Calculated properties

MnTi2Se4 [C2/m], spins up-up-down by hybrid DFT (HSE06) => max. atomic spin moment ms 4.277 Bohr magnetons
tetragonal WRu2Zn [P4/mmm] by r2SCAN-L => calculated band-gap energy 0.00 eV
tetragonal Hg2Zn3Te5 [I-4m2], -3% biaxial strain in the (001) plane by DFT-PBEsol (remark: doubtful: the gap is so narrow that the bands may be crossed or inverted) => calculated minimum direct band gap 0.142 eV
triclinic C26H26I2N2S3 [P-1] by rVV10 (remark: without LO-TO splitting) => highest Γ-point phonon frequency 3118 cm-1
monoclinic Cu2MnSiS3Se [Cm] by rev-vdW-DF2+U => max. atomic spin moment ms 4.548 Bohr magnetons
tetragonal O [P41212] by SCAN+rVV10 => average volume per atom 16.0 A^3/atom
orthorhombic WReTe4 [Pmmn] by rev-vdW-DF2 => DOS near EF (about ±0.4 eV) 0.362 states/eV per atom
Co3AlNi4 [P2/m] by EAM (force field) (remark: without LO-TO splitting) => highest Γ-point phonon frequency 349 cm-1
LuFeNS [P4/mmm] by rSCAN (remark: not the ground state; doubtful: it includes the strain energy of another functional's geometry) => formation enthalpy -0.99 eV atom⁻¹
monoclinic Cd4Mg3ZnS2Te6 [Cm], +1.5% shear strain between [010] and [100] by DFT-PBEsol => hole effective mass (harmonic mean over directions) 0.293 m_0, energy relative to the unstrained structure 0.254 meV atom⁻¹, shear stress component 0.180 GPa
orthorhombic MnFe6Pt [Pmm2], on the lattice of MnFe6Ni by DFT (r2SCAN) => net magnetic moment μ 2.51 μB per atom
monoclinic K4CuAgSbBi [Cm], +0.5% uniaxial strain along [001] by DFT (r2SCAN) => longest center-to-vertex distance in the Ag coordination polyhedron 3.313 Å, mean ε_trans -0.136 %